Computed values

H interstitial near the Si(001) interface with Si4O5N2, distance to interface 1 = 4.3 Å, in a-Si4O5N2, CN(N) = 1 at q = +1, CN(Si) = 1 at q = -1
functional: HSE
remark: one site in one model; this method missed its lab check
isotropic H-1 hyperfine coupling of the atom with the most spin (charge state 0): 1456.9 MHz

an O vacancy near the interface of Al2O3 on Si(001), 0.2 Å into the amorphous Al2O3 from interface 1, the upper (001) face of Si against Al2O3
functional: HISS
remark: one site in one model; shallow levels aren't counted
stable charge across the gap of Si: 0.00 e

reaction CH3C(CH2)C(CH3)CH3* → dmbd* + H* on Ru(10-15), dmbd: 2,3-dimethylbutadiene
functional: r2SCAN+rVV10//rev-vdW-DF2
remark: not checked against measurements
reaction energy (each species adsorbed separately): -0.64 eV

the reaction AlH(CH3)2Br* + TiBr3* → Al(CH3)2Br* + TiHBr3* on Al-terminated Al3Ti(110)
functional: harmonic transition-state theory on optB88-vdW//rev-vdW-DF2
remark: the same calculation in rev-vdW-DF2 missed its lab check on barriers; the program warned about an electronic state; the path may rise further; only an estimate, as no saddle converged; further bonds break past the saddle
log10 of the forward rate constant in s⁻¹ (200 °C, per site at unit coverages): 6.9
log10 of the forward rate constant in s⁻¹ (300 °C, per site at unit coverages): 7.9
log10 of the forward rate constant in s⁻¹ (400 °C, per site at unit coverages): 8.7

Ga-P bond-breaking step in wet etching of GaP (modeled by the Ga(OH)2(H2O)-PH2 cluster) by liquid water, pure-water hydrolysis, 6 explicit water molecules added
functional: ωB97M-V/SMD//B3LYP-D4
remark: this method missed its lab check; in ωB97M-V/SMD it lies below a neighboring minimum, so is no barrier from that side; includes the metal's uptake of water; the metal may hold too few waters
Gibbs energy of the second transition state relative to the separated reactants (Ga-P breaks, 25 °C): 2.7 kJ/mol

hexagonal Ti2AlN [P63/mmc], H at a vacancy trap on the N sublattice
functional: PBEsol on rescaled r2SCAN geometries
remark: not checked against measurements
log10 of the vacancies per host atom needed to trap half of the H (100 °C): -14.1
log10 of the vacancies per host atom needed to trap half of the H (400 °C): -7.9
log10 of the vacancies per host atom needed to trap half of the H (800 °C): -5.0

amorphous 10:1:1 indium-gallium-zinc oxide, O atom (bonded to 3 In and 1 Ga; 3.69 Å from the defect) at an O vacancy (charge 0; the missing O was bonded to 2 In and 1 Ga; nearest metals In at 1.7 Å, In at 1.8 Å, Ga at 2.2 Å, In at 3.6 Å and Zn at 3.8 Å)
functional: LAK on r2SCAN geometries
remark: such values missed their lab check; a learned potential made the glass; it may ionize in a larger cell
quadrupole coupling C_Q of ¹⁷O: -1.82 MHz

cubic Laves phase Al2La
functional: GGA-PBEsol
remark: not checked against measurements
product ρλ of resistivity and mean free path (constant mean free path): 15.6 ×10⁻¹⁶ Ω m²

clean W(110), (cyclopentadienyl)tris(dimethylamido)hafnium adsorbed on a full inhibitor layer of acetylacetone (enol) (bound by Hacac → C5H7O2* + ½ H2; 2.7 per nm²), less one molecule per cell,, 1.48 nm² supercell, gas pressure 10 Pa
functional: transition-state theory on rev-vdW-DF2//r2SCAN+rVV10
remark: not checked against measurements; with estimated vibrations
log10 of the equilibrium fractional coverage by the intact molecule, ignoring reactions (250 °C): -1.4

the gas-phase dissociative ionization e⁻ + AlCl2(NMe2) → AlCl(NMe2) + Cl⁺ + 2 e⁻
functional: B2GP-PLYP-D3(BJ)//ωB97X-D3(BJ)
remark: not checked against measurements
thermochemical threshold energy at 0 K: 17.93 eV

atomic nitrogen adsorbed as a layer on Al/Co-terminated CoAl(110), supercell area of 0.91 nm²
functional: r2SCAN+rVV10//rev-vdW-DF2
remark: not checked against measurements; the slab's lower magnetic state isn't used
mean formation energy per adsorbate (1.1 per nm², against N2(g)): -0.97 eV

hydroxylated m-ZrO2(-111) surface (4.5 bridging OH/nm²), reaction O-H* + MoO2Cl2 → O-MoO2Cl* + HCl at a full inhibitor layer of trimethoxy(propyl)silane (bound by Si(nPr)(OMe)3 + H* → SiC5H13O2* + CH4O; 2.3 per nm²), less one molecule per cell,, 1.33 nm² supercell, gas pressure 10 Pa
functional: transition-state theory on rev-vdW-DF2//r2SCAN+rVV10
remark: not checked against measurements; with estimated vibrations
Arrhenius activation energy of desorption of the gaseous product (400 °C): 0.38 eV
log10 of the rate constant of desorption of the gaseous product in s⁻¹ (400 °C): 12.4

amorphous Si2N2O with 1.7 NH2, 3.4 OH and 3.4 NH per nm², reaction N-H* + Hf(NEtMe)4 → N-Hf(NEtMe)3* + HNEtMe (Hf(NEtMe)4 = tetrakis(ethylmethylamido)hafnium), 1.18 nm² cell, gas at 10 Pa
functional: transition-state theory on r2SCAN+rVV10
remark: this method missed its lab check on sticking probabilities; crowded by its periodic images; its edge-sharing tetrahedra may be unusually reactive; one patch of a glass that a learned potential made; the slab has a lower form; with estimated vibrations
log10 of the net rate per site in s⁻¹, ignoring competing reactions (150 °C): 1.4
log10 of the net rate per site in s⁻¹, ignoring competing reactions (250 °C): -0.8
log10 of the net rate per site in s⁻¹, ignoring competing reactions (350 °C): -2.2
log10 of the net rate per site in s⁻¹, ignoring competing reactions (450 °C): -3.2

amorphous phase of InGaZnO4 (3 K/ps quench), O atom (bonded to 2 In and 2 Zn; 3.80 Å from the defect) at interstitial H (charge -1; as a hydroxyl; nearest metals Ga at 2.4 Å, Ga at 2.5 Å, Zn at 2.5 Å, Ga at 2.8 Å and In at 2.8 Å)
functional: LAK on r2SCAN geometries
remark: such values missed their lab check; a learned potential made the glass; the structure isn't a minimum in HSE06; metals trap two of the electrons, and in HSE06 such forms are almost never as stable as charge +1; includes a lasting rearrangement of the glass
quadrupole coupling C_Q of ¹⁷O: 2.38 MHz

amorphous In-Ga-Zn oxide (In:Ga:Zn = 4:2:3), Ga atom (bonded to 4 O; 2.91 Å from the defect) at an O vacancy holding one H (charge +1; as H on metal; the missing O was bonded to 1 In, 1 Ga and 2 Zn; nearest metals Zn at 1.8 Å, Zn at 2.1 Å, In at 2.5 Å, Ga at 2.9 Å and Zn at 3.4 Å)
functional: LAK on r2SCAN geometries
remark: such values missed their lab check; a learned potential made the glass
quadrupole coupling C_Q of ⁷¹Ga: 19.5 MHz

OsO4 adsorbed on bare Cu(111), coverage 1.14 per nm², intact
functional: r2SCAN+rVV10
deformation energy of the surface: 0.22 eV
deformation energy of the adsorbate: 3.06 eV
interaction energy of the deformed adsorbate and surface: -4.79 eV
nonlocal dispersion term of the adsorption energy: -0.48 eV
zero-point energy change on adsorption: -0.06 eV
highest harmonic wavenumber of the adsorbate: 998 cm-1